Calculated properties

- hexagonal Co6HfGe4 [P-6m2]: rMS-RPBEl mean density of states in a window of roughly ±0.4 eV centred on E_F 0.698 states/eV per atom